First-principles data

compound; space group; functional; remark; result
TiIrAl5; P4/mmm; DFT-PBEsol; -; "single-crystal elastic constant C33 221.5 GPa; single-crystal elastic constant C44 71.49 GPa; polycrystalline Poisson's ratio ν (Hill average) 0.270; longitudinal wave speed c_L in a polycrystal 6.247 km/s; polycrystalline transverse sound velocity 3.506 km/s; Θ_D (elastic) 460.5 K"
CaIrRuGe2; I-4m2; hybrid DFT (HSE06); -; "single-crystal elastic constant C33 186.9 GPa; single-crystal elastic constant C44 53.81 GPa; polycrystalline Poisson's ratio ν (Hill average) 0.262; longitudinal wave speed c_L in a polycrystal 4.971 km/s; polycrystalline transverse sound velocity 2.824 km/s; Θ_D (elastic) 357.3 K"
SrSc2HfO6; R3; DFT-PBEsol; -; "single-crystal elastic constant C33 209.1 GPa; single-crystal elastic constant C44 63.98 GPa; polycrystalline Poisson's ratio ν (Hill average) 0.303; longitudinal wave speed c_L in a polycrystal 6.440 km/s; polycrystalline transverse sound velocity 3.425 km/s; Θ_D (elastic) 488.5 K"
HfNb2Si2C5; R3m; DFT-PBEsol; -; "single-crystal elastic constant C33 338.7 GPa; single-crystal elastic constant C44 3.71 GPa; polycrystalline Poisson's ratio ν (Hill average) 0.409"
ordered AlP0.5As0.25Sb0.25; R3m; DFT-PBEsol; -; "single-crystal elastic constant C33 142.7 GPa; single-crystal elastic constant C44 32.87 GPa; polycrystalline Poisson's ratio ν (Hill average) 0.274; empirical Vickers hardness estimate 5.788 GPa; longitudinal wave speed c_L in a polycrystal 6.113 km/s; polycrystalline transverse sound velocity 3.412 km/s"
ScInO3; R-3; DFT-PBEsol; -; "single-crystal elastic constant C33 233.9 GPa; single-crystal elastic constant C44 72.15 GPa; polycrystalline Poisson's ratio ν (Hill average) 0.320; longitudinal wave speed c_L in a polycrystal 6.927 km/s; polycrystalline transverse sound velocity 3.564 km/s; Θ_D (elastic) 517.2 K"
BaLaAu2As2; P-3m1; DFT-PBEsol; -; "single-crystal elastic constant C33 89.04 GPa; single-crystal elastic constant C44 34.83 GPa; ħω_p (directional average) 2.505 eV; in-plane Drude plasma frequency 3.048 eV; Drude plasma energy ħω_p along the c axis 0.489 eV; (ρλ)_avg over directions 29.22 10⁻¹⁶ Ω m²"
BaAlAu2Zn; I-4m2; DFT-PBEsol; -; "single-crystal elastic constant C33 81.55 GPa; single-crystal elastic constant C44 28.26 GPa; ħω_p (directional average) 4.979 eV; in-plane Drude plasma frequency 5.565 eV; Drude plasma energy ħω_p along the c axis 3.524 eV; (ρλ)_avg over directions 13.54 10⁻¹⁶ Ω m²"
Nb4CN; P-3m1; DFT-PBEsol; -; "single-crystal elastic constant C33 428.3 GPa; single-crystal elastic constant C44 92.90 GPa; ħω_p (directional average) 4.648 eV; in-plane Drude plasma frequency 4.518 eV; Drude plasma energy ħω_p along the c axis 4.897 eV; (ρλ)_avg over directions 11.98 10⁻¹⁶ Ω m²"
ScTiCu4Al2; P4/mmm; DFT-PBEsol; -; "single-crystal elastic constant C33 188.6 GPa; single-crystal elastic constant C44 96.57 GPa; polycrystalline Poisson's ratio ν (Hill average) 0.285; longitudinal wave speed c_L in a polycrystal 6.066 km/s; polycrystalline transverse sound velocity 3.325 km/s; Θ_D (elastic) 460.5 K"
Ti3VAl2C2; P3m1; DFT-PBEsol; -; "single-crystal elastic constant C33 287.4 GPa; single-crystal elastic constant C44 127.5 GPa; polycrystalline Poisson's ratio ν (Hill average) 0.188; longitudinal wave speed c_L in a polycrystal 8.496 km/s; polycrystalline transverse sound velocity 5.265 km/s; Θ_D (elastic) 733.7 K"
V2Fe; P-3m1; DFT-PBEsol; -; "single-crystal elastic constant C33 347.7 GPa; single-crystal elastic constant C44 136.7 GPa; polycrystalline Poisson's ratio ν (Hill average) 0.312; longitudinal wave speed c_L in a polycrystal 7.154 km/s; polycrystalline transverse sound velocity 3.739 km/s; Θ_D (elastic) 548.5 K"
YPd2As2; P-3m1; DFT-PBEsol; -; "single-crystal elastic constant C33 152.3 GPa; single-crystal elastic constant C44 40.77 GPa; ħω_p (directional average) 4.641 eV; in-plane Drude plasma frequency 4.664 eV; Drude plasma energy ħω_p along the c axis 4.596 eV; (ρλ)_avg over directions 13.49 10⁻¹⁶ Ω m²"
CdPbBr6; R-3; DFT-PBEsol; -; "single-crystal elastic constant C33 41.61 GPa; single-crystal elastic constant C44 12.55 GPa; polycrystalline Poisson's ratio ν (Hill average) 0.294; longitudinal wave speed c_L in a polycrystal 2.423 km/s; polycrystalline transverse sound velocity 1.309 km/s; Θ_D (elastic) 139.7 K"
TiTaSi3C5; P3m1; DFT-PBEsol; -; "single-crystal elastic constant C33 366.3 GPa; single-crystal elastic constant C44 51.00 GPa; polycrystalline Poisson's ratio ν (Hill average) 0.309; longitudinal wave speed c_L in a polycrystal 7.714 km/s; polycrystalline transverse sound velocity 4.055 km/s; Θ_D (elastic) 596.6 K"
CoIn2; I4/mcm; hybrid DFT (HSE06); doubtful; "single-crystal elastic constant C33 247.5 GPa; single-crystal elastic constant C44 29.56 GPa; polycrystalline Poisson's ratio ν (Hill average) 0.299; longitudinal wave speed c_L in a polycrystal 4.458 km/s; polycrystalline transverse sound velocity 2.388 km/s; Θ_D (elastic) 297.6 K"